{"compound": "orthorhombic RuLaC2", "space_group": "Cmcm, orthorhombic", "method": "PBEsol+DMFT", "largest paramagnetic-state d-shell local moment at long times [Bohr magnetons]": 0.114, "max. instantaneous d moment [Bohr magnetons]": 1.509, "ratio of the quasiparticle effective mass to the band mass": 1.082}
{"compound": "hexagonal Au2Lu", "space_group": "P6/mmm, hexagonal", "system": "+1.2% uniaxial strain along [0001]", "method": "HSE06", "calculated band gap Eg [eV]": 0.00}
{"compound": "NbMoN2", "space_group": "P-6m2", "method": "PBEsol", "lowest zone-centre optic mode frequency (negative when imaginary) [cm^-1]": 185.6}
{"compound": "SrLaPt2P2", "space_group": "P-3m1", "method": "rev-vdW-DF2", "remark": "doubtful: it includes the strain energy of another functional's geometry", "ΔHf [eV atom⁻¹]": -1.28}